First-principles data

TiN(111) capped with a complete F layer in place of the next N layer, reaction F* + Hf(NEtMe)4 → NEtMe* + HfF(NEtMe)3 (Hf(NEtMe)4 = tetrakis(ethylmethylamido)hafnium), 0.93 nm² cell / optB88-vdW//r2SCAN+rVV10 (remark: r2SCAN+rVV10 missed its lab check on barriers; a higher saddle may lie on the way; a structure isn't fully relaxed; crowded by its periodic images) / activation barrier from the adsorbed state 2.04 eV / E$_{TS}$ relative to the separated reactants 0.75 eV
bare amorphous HfO2, reaction Ru(tmm)(CO)3 → Ru(tmm)(CO)2* + CO (Ru(tmm)(CO)3 = tricarbonyl(trimethylenemethane)ruthenium), 1.19 nm² cell / rev-vdW-DF2//r2SCAN+rVV10 (remark: r2SCAN+rVV10 missed its lab check on barriers; one patch of a glass that a learned potential made; the adsorbed molecule has a nearly broken bond) / activation barrier from the adsorbed state 1.26 eV